Task: estimate the DFT-PBEsol result for hexagonal MgHf2C (P63/mmc, #194).
Answer: lowest optical phonon at the zone centre (negative if imaginary) 18.57 cm⁻¹, resistivity from phonons at 300 K (in the basal plane) 20.35 μΩ cm, resistivity from phonons at 300 K (along c) 54.58 μΩ cm, electron-phonon coupling constant λ 0.333 and electrons' mean free path at 300 K 6.133 nm

Task: estimate the DFT-PBEsol result for tetragonal ZnCdGeSe4 (I-4, #82).
Answer: volume 25.7 Å³/atom

Experimentally, unstrained GeO2 (phase not stated) has a static permittivity of 7.44 (in the basal plane, 298 K, infrared).
Task: estimate the DFT-r2SCAN result for alpha-quartz GeO2 (P3121, #152) (+3% biaxial strain in the (0001) plane, other dimensions held).
Answer: static dielectric constant 5.8

Task: estimate the DFT-HSE06 result for LaY5Mo2O12 (P1).
Answer: volume 14.4 Å³/atom

Task: estimate the r²SCAN+rVV10 result for monoclinic Y6P3Te2S (C2/m, #12).
Answer: density of states within about 0.4 eV of the Fermi level 0.329 states/eV per atom

Q: What does DFT-r2SCAN give for rhombohedral LaOH (R-3m, #166)?
A: The density is 5.487 g/cm³, the mean distance to the nearest neighbour is 2.458 Å, the lattice constant a is 4.040 Å, the lattice constant c is 20.03 Å and the mean distance from the La site to its 8 nearest neighbours is 2.491 Å.

Q: What does DFT-PBEsol give for trigonal HfTi3Zn2 (P-3m1, #164) (remark: without LO-TO splitting)?
A: The highest zone-center phonon is 252 cm-1.

Q: What does DFT (LDA) give for rhombohedral Ba2Mg3Al (R-3m, #166)?
A: The formation energy is -0.13 eV/atom.